MnAgAu4Al2 (R-3m) by r²SCAN => C11 182 GPa, C12 117 GPa, C13 96.5 GPa, C33 194 GPa, C44 18.2 GPa, C14 -20.7 GPa
Ca₂PdAl₃ (R3̄m, rhombohedral) by r²SCAN => C11 137 GPa, C12 40.3 GPa, C13 38.2 GPa, C33 149 GPa, C44 50.0 GPa, C14 6.5 GPa